{"compound": "In-Ga-Zn oxide (amorphous, 3:1:1 metal atomic ratio)", "system": "In atom (bonded to 5 O; 2.55 Å from the defect) at interstitial H (charge -1; as H on metal; nearest metals Zn at 1.6 Å, In at 2.3 Å, In at 2.6 Å, Zn at 3.7 Å and Ga at 3.7 Å)", "method": "r2SCAN meta-GGA", "remark": "such values missed their lab check, which had only other elements; a learned potential made the glass; usually not the lowest form at this charge; includes a lasting rearrangement of the glass", "C_Q(¹¹⁵In) [MHz]": -273, "electric-field-gradient (EFG) asymmetry η": 0.21}
{"compound": "hydroxylated monoclinic ZrO2(-111) surface (4.5 bridging OH/nm²)", "system": "surface Zr atom (bonded to 6 O, and to N of the adsorbate; 1.5 Å below the adsorbate-free surface's top heavy atom) beside the adsorbed product of the step O-Zr(NMe2)3* → O-Zr(NMe2)(NMeCH2)* + HNMe2 (earlier: Zr(NMe2)4 binds at O-H and loses NMe2 as HNMe2), surface coverage 0.75 nm⁻²", "method": "r2SCAN ΔSCF on r2SCAN+rVV10 geometries", "remark": "its lab check passed, but had no case like this; its calibration, in a metal, may not carry over; the product may have lower forms; less sure for a transition metal in a compound", "Zr 3d5/2 core-level binding energy (CLBE, from the surface's pre-adsorption vacuum level, aligned to one measured peak) [eV]": 186.04}
{"compound": "monoclinic HfO2", "space_group": "P21/c, no. 14", "system": "yttrium-vacancy pair (Y(Hf)–v(O)), ground-state configuration in each charge state", "method": "r2SCAN meta-GGA", "remark": "the supercell may bias an open shell's anisotropy; not checked against measurements", "formation energy sensitivity to equibiaxial tensile strain in the (001) plane for the defect with charge 0, ∂E_form/∂ε [meV/%]": -56, "strain coefficient of the formation energy for uniaxial stress along [100], tension positive, charge state q = 0 [meV/%]": -34}
{"compound": "LaF3(0001) surface", "system": "ligand transfer F* + AlH(CH3)2 → H* + AlF(CH3)2, which hands H to a top La atom (originally bonded to 9 F), surface area of 1.33 nm² per cell", "method": "HSE06-D3(BJ)//r2SCAN+rVV10", "remark": "not checked against measurements; other bonds change too", "overall reaction energy, separated reactants to separated products [eV]": 0.45, "reaction energy before product desorption, relative to the separated reactants [eV]": -1.29, "desorption energy of the product molecule [eV]": 1.75}